Calculated properties

orthorhombic SiS2, (100)-plane biaxial strain: -1.2% by PBE+D3(BJ) => largest S–ligand distance in the first coordination shell 2.137 Å, strain along the (100) plane normal 0.775 %